Computed values

DD-PBE0 on r²SCAN+rVV10 geometries run on perovskite SrHfO3 supercell of 8 formula units with 1 Hf replaced by Sc and 1 H added interstitially, lowest arrangement found, stress-free, space group P1 (remark: not checked against measurements) finished: computed bandgap = 6.35 eV